InW₂O₂F₆ (Cm) was studied in r2SCAN+U, where its spin polarization P of the electric current equals 100 %.